- tetragonal Cu2Sb2Sr (100) surface (#129), 11.5 Å thick layer: PET-OMat-S (machine-learned potential) surface energy 0.5 J/m²
- TiSbSe2Te2 (Pm), sheet, 1 layer: PBE+D3(BJ) mean distance to the nearest neighbour 2.662 Å, height between the outermost atoms 3.466 Å, lattice constant a 3.693 Å, lattice constant b 6.903 Å
- Cd3ZnS2Se2 (Pmm2): GGA-PBEsol mean electron mass 0.09 electron masses
- Heusler Co2MnSi (110) surface (#225), 3.9 Å thick layer: LDA density of states within about 0.2 eV of the Fermi level 0.902 states/eV per atom, spin polarisation near the Fermi level 0.64 %, largest spin moment on one atom 3.671 μB
- hexagonal boron monoarsenide (#194), freestanding sheet, 3 monolayers: rev-vdW-DF2 ionization potential 5.1 eV
- AlB2-type zirconium boride (11-20) surface (#191), 9.4 Å thick layer: LDA surface energy 4.0 J/m²
- TaNbV2O10 (Pm): GGA-PBEsol (remark: doubtful: it relaxed to a cell whose proportions differ from the given one's by over 8%) energy of formation -2.5 eV per atom
- FeCo3Ni4B4 (Amm2): r²SCAN net moment 0.6 μB per atom